Crystal  System  Functional  Remark  Barrier to migrate 10 Å from its lowest site [eV]
Rh_i in amorphous Zn2SiO4  charge q = 0, average of all cells  PBEsol on r²SCAN geometries  not checked against measurements; a learned potential made the glass; a lower path may be missing; the glass settles at the lowest site, which raises the barrier  1.86
extra Mn atom in organosilicate glass (SiCOH), CH2 bridge fraction 25%  charge q = +1, average of all cells  HSE06 on r²SCAN geometries  not checked against measurements; the glass is a bond-switching model; a lower path may be missing  0.90
an extra Ga atom in amorphous SiO2 with one OH group to six Si  charge +1, mean over cells  r²SCAN+rVV10 on r²SCAN geometries  not checked against measurements; the glass is a bond-switching model; a lower path may be missing  1.06
one excess Ni atom in hydrogenated a-SiCN at 21 at.% H  charge q = 0, average of all cells  DD-PBE0 on r²SCAN geometries  not checked against measurements; the glass is a bond-switching model; the guest binds to a flaw of the glass in some cells  2.24
Co_i in amorphous LaAlO3  charge q = +2, average of all cells  HSE06 on r²SCAN geometries  not checked against measurements; a learned potential made the glass; a lower path may be missing  2.61
extra rhodium atom in organosilicate glass (SiCOH) with one methyl group per three Si  charge q = 0, average of all cells  PBEsol on r²SCAN geometries  not checked against measurements; the glass is a bond-switching model  1.59
an extra Rh atom in amorphous SiBCN with 8% H  charge +1, mean over cells  r²SCAN+rVV10 on r²SCAN geometries  not checked against measurements; the glass is a bond-switching model; the guest binds to a flaw of the glass in some cells; charge or spin leaves the guest in some cells; an electronic state is unsure; a saddle is unconfirmed  3.26
Co_i in amorphous WO3  charge q = +3, average of all cells  PBEsol on r²SCAN geometries  not checked against measurements; a learned potential made the glass; a saddle is unconfirmed; a lower path may be missing  2.85
extra yttrium atom in organosilicate glass (SiCOH) in which every Si bears one methyl group  charge q = +1, average of all cells  r²SCAN+rVV10 on r²SCAN geometries  not checked against measurements; the glass is a bond-switching model; a saddle is unconfirmed; a lower path may be missing  4.51
Al_i in amorphous Ge2As3Se5  charge q = +1, average of all cells  HSE06 on r²SCAN geometries  not checked against measurements; a learned potential made the glass; a saddle is unconfirmed; the guest binds to a flaw of the glass in some cells; a lower path may be missing  2.87
Sn_i in amorphous InGaZnO4  charge q = +4, average of all cells  r²SCAN+rVV10 on r²SCAN geometries  not checked against measurements; a learned potential made the glass; a lower path may be missing  3.23
extra iridium atom in a borosilicate glass with four B to 15 Si atoms  charge q = 0, average of all cells  r²SCAN+rVV10 on r²SCAN geometries  not checked against measurements; the glass is a bond-switching model  1.90